When InGaAl4N6 (Cm, monoclinic) (-0.75% uniaxial strain along [100]) is calculated with DFT (PBEsol), the largest Al–ligand distance in the first coordination shell is 1.960 Å and the ⟨ε_⊥⟩ is 0.197 %.
We ran DFT (PBE) on Al4GaP4Sb (Cm, monoclinic) (-1.5% biaxial strain in the (001) plane) and found that its largest Al–ligand distance in the first coordination shell is 2.641 Å and its (001) out-of-plane strain is 1.312 %.
When AlTaO4 (Cmc21, orthorhombic) is calculated with DFT (PBEsol), the largest Al–ligand distance in the first coordination shell is 1.917 Å.
When InGaAlSb3 (Imm2, orthorhombic) (+2% biaxial strain in the (100) plane) is calculated with DFT (PBEsol), the largest Al–ligand distance in the first coordination shell is 2.709 Å and the (100) out-of-plane strain is -1.168 %.
When In3AlP3As (Amm2, orthorhombic) is calculated with DFT (PBE), the largest Al–ligand distance in the first coordination shell is 2.720 Å.
When RhCu3Al8 (C2, monoclinic) (+1.2% biaxial strain in the (001) plane) is calculated with DFT-LDA, the largest Al–ligand distance in the first coordination shell is 3.249 Å and the (001) out-of-plane strain is -1.654 %.
When Ga6AlSb7 (Imm2) (at 6 GPa) is calculated with DFT (r2SCAN), the largest Al–ligand distance in the first coordination shell is 2.597 Å and the relative volume change is -8.613 %.
We ran DFT (PBEsol) on ordered In0.5Al0.5Sb (Cm, monoclinic) (+0.75% biaxial strain in the (010) plane) and found that its largest Al–ligand distance in the first coordination shell is 2.710 Å and its (010) out-of-plane strain is -0.508 %.
When Ga2AlN3 (Cc, monoclinic) (-2% biaxial strain in the (001) plane) is calculated with DFT (PBE), the largest Al–ligand distance in the first coordination shell is 1.903 Å and the (001) out-of-plane strain is 0.800 %.
When AlInGa4As6 (Cm, monoclinic) (+3.6% biaxial strain in the (001) plane) is calculated with DFT (PBEsol), the largest Al–ligand distance in the first coordination shell is 2.545 Å and the (001) out-of-plane strain is -1.694 %.
When AlB2N3 (Fmm2) (at 2 GPa) is calculated with r²SCAN+rVV10, the largest Al–ligand distance in the first coordination shell is 1.791 Å and the relative volume change is -4.377 %.
We ran DFT (PBEsol) on In3AlGaAs5 (Cm, monoclinic) (+0.5% uniaxial strain along [010]) and found that its largest Al–ligand distance in the first coordination shell is 2.488 Å and its ⟨ε_⊥⟩ is -0.134 %.
When Al4P2AsSb (Pmm2, orthorhombic) (-1% biaxial strain in the (010) plane) is calculated with DFT (PBEsol), the largest Al–ligand distance in the first coordination shell is 2.613 Å and the (010) out-of-plane strain is 0.681 %.
We ran DFT (r2SCAN) on GaAlAsBi (I212121, orthorhombic) (-1% biaxial strain in the (001) plane) and found that its largest Al–ligand distance in the first coordination shell is 2.717 Å and its (001) out-of-plane strain is 0.946 %.
When Co2Ni5Al7 (P2/m, monoclinic) (-1.2% biaxial strain in the (010) plane) is calculated with DFT-LDA, the largest Al–ligand distance in the first coordination shell is 2.848 Å and the (010) out-of-plane strain is 1.701 %.
We ran DFT (PBEsol) on HfZr2Ni3Al3 (Amm2, orthorhombic) (+0.75% biaxial strain in the (001) plane) and found that its largest Al–ligand distance in the first coordination shell is 3.001 Å and its (001) out-of-plane strain is -0.651 %.